Computed values

LAK gives monoclinic HfTa3WC5 [Cm] a DOS within ~0.4 eV of E_F of 0.300 states/eV per atom.